HSE06 predicts that Mn4Rh4Bi3Sb [P-43m] has a density of states within about 0.4 eV of the Fermi level of 0.523 states/eV per atom, a spin polarisation near the Fermi level of -4.57 %, a highest zone-centre vibration of the computed cell of 186.8 cm⁻¹, a largest spin moment on one atom of 4.460 μB and an energy of mixing from MnRhSb and MnRhBi in the F-43m structure of 1.150 meV/atom.

vdW-DF2 predicts that cubic HfCu<sub>4</sub>Zn [F-43m] has a density of states within about 0.4 eV of the Fermi level of 0.344 states/eV per atom.

HSE06 gives orthorhombic Hf<sub>2</sub>TiCoV<sub>4</sub>Ge<sub>4</sub> [Amm2] (at p = 10 GPa) a density of states within about 0.4 eV of the Fermi level of 0.453 states/eV per atom.

GGA-PBEsol gives monoclinic Sc<sub>6</sub>Bi<sub>2</sub>SbS<sub>3</sub> [C2/m] a density of states within about 0.4 eV of the Fermi level of 0.537 states/eV per atom.